DFT results

| crystal | symmetry | case | functional | remark | result |
|---|---|---|---|---|---|
| amorphous gallium zinc oxide with an atomic Ga:Zn ratio of 2:1 | - | O atom (bonded to 2 Ga and 1 Zn; 3.44 Å from the defect) at interstitial H (charge -1; as H on metal; nearest metals Ga at 1.5 Å, Zn at 2.2 Å, Ga at 2.7 Å, Ga at 3.2 Å and Zn at 3.7 Å) | LAK on r2SCAN geometries | such values missed their lab check; a learned potential made the glass; usually not the lowest form at this charge | C_Q(¹⁷O) 5.03 MHz |
| amorphous mixed oxide of indium, gallium and zinc in the atomic proportions 3:1:1 | - | O atom (bonded to 3 In; 3.32 Å from the defect) at interstitial H (charge -1; as a hydroxyl; nearest metals In at 2.3 Å, Zn at 2.3 Å, Zn at 2.6 Å, In at 2.7 Å and In at 2.8 Å) | LAK on r2SCAN geometries | such values missed their lab check; a learned potential made the glass; it may ionize in a larger cell; metals trap two of the electrons, and in HSE06 such forms are almost never as stable as charge +1 | C_Q(¹⁷O) 4.37 MHz |
| wurtzite AlN | P63mc | Li on Al's site next to Ti on Al's site, charge +1, spin 1, about C1 symmetry, nucleus: N with 3 Al at 1.89 to 1.90 Å and 1 Li at 2.28 Å, 3.45 Å from the atom with the most spin | DFT-HSE06 | the ground state is unsure | PAW-sphere p spin population of the atom 0.482 electrons |
| an O vacancy near the interface of nitrided SiO2 on 4H-SiC(11-20) | - | 0.6 Å into the amorphous SiO2 from interface 1, at a site bonded to 2 Si, Fermi level at the VBM of 4H-SiC, against O2 molecules | DFT-r2SCAN | one site in one model; the defect moves or rebonds away from this site; not checked against measurements | E_f (q = -2) 13.26 eV |
| substitutional La on the Hf site with a paired O vacancy at the 180° domain boundary on the (110) plane in polar Pca2₁ Hf₀.₅Zr₀.₅O₂ | - | tetragonal mode reversed, polar layers unshifted, cations ordered in alternating (001) planes, net defect charge +1, positions (0, 0, 0) and (0.25, -0.25, -0.25) in the non-polar parent unit cell, O site with CN = 3, 74 Å² of wall per defect pair | r2SCAN on r2SCAN+rVV10 geometries | not checked against measurements; the defect changes its form as the wall passes; a layer can be half reversed, so the wall's places are only nominal; the wall slides freely from some places; the wall is held partway through a step, so it depends on the defects' spacing; uncorrected for its images' field, which can attract the wall | defect binding energy at the domain wall, where positive values favor binding 0.660 eV |
| intermediate in H₃PO₄-assisted hydrolysis of the Si-O bond of Si(OH)₃-OSi(OSiH₃)₃, a SiO₂ cluster model, in aqueous solution | - | 3 further explicit waters, etchant at 1 mol/L, associative path; at this point: adduct | B3LYP-D4/C-PCM | - | Si–O(leaving group) distance 1.695 angstrom |
| Si₂₂C₂₂O₃₃H₆₆ model of organosilicate glass (SiCOH) with a methyl-to-silicon ratio of 1 | - | one Kr atom, diffusion bottleneck in a single cell, its center 1.63 Å from the closest atom of the guest-free glass, closest contact d(Kr–H) = 2.71 Å | transition-state theory on r2SCAN+rVV10 | not checked against measurements; the glass is a bond-switching model; uncertain by an order of magnitude or more; a real film may be far more permeable | log10 P at 25 °C for that cell (dilute-gas permeability P in mol/(m·s·Pa)) -17.3; log10 P at 200 °C for that cell (dilute-gas permeability P in mol/(m·s·Pa)) -16.0; log10 P at 400 °C for that cell (dilute-gas permeability P in mol/(m·s·Pa)) -15.3 |
| reaction Ta((CH3)3CN)(N(CH3)2)2(NH2)* → Ta((CH3)3CN)(N(CH3)2)2* + NH2* on N-terminated ε-TaN(10-11) | - | - | r2SCAN+rVV10//rev-vdW-DF2 | this method puts whole depositions too far uphill | reaction energy E_rxn, non-interacting separate adsorbates -1.17 eV |
| HCl adsorbed on Ni-terminated δ-Ni2Si(100) (axes b < a < c) precovered with 2.9 PF3 per nm² | - | 1.05 nm² cell | r2SCAN+rVV10//rev-vdW-DF2 | the same calculation in rev-vdW-DF2 missed its lab check on clean surfaces | adsorption energy E_ads (negative = bound) -0.66 eV |
| aqueous [As(C4H3O6)(OH)]⁻ | - | trigonal pyramidal, singlet, ligand bound by 1 alcohol O and 1 carboxyl O, protonated at alcohol O; ligand, in any protonation state: L-tartrate | ωB97M-V/SMD//B3LYP-D4 with no outer waters | - | WBI(As–O_alcohol) 0.77; Wiberg bond order between arsenic and the coordinated carboxyl oxygen 0.62; As-OH bond order (Wiberg) 0.89 |
| HZO (HfZrO₄) | Pc, monoclinic | La dopant on a Zr site adjacent to a W dopant on a Hf site, ordered alloy, lowest-energy configuration for each charge state | DFT-HSE06 | the supercell may bias an open shell's anisotropy; not checked against measurements | lowest principal value of the elastic dipole tensor for q = -1, E_F = E_VBM (positive = expansive) 9.9 eV; intermediate principal double-force moment of the defect (elastic dipole, positive = expansive), charge -1, Fermi level at the top of the valence band 14.7 eV; largest principal value of the elastic dipole tensor in charge state -1 with the Fermi level at the VBM (positive for lattice expansion) 21.7 eV |
| gaseous Y(NH2)(NMe2)2 | - | name: amidobis(dimethylamido)yttrium | ωB97M-V without VV10//ωB97X-D3(BJ) | not checked against measurements | mean static electronic polarisability 18.5 Å3 |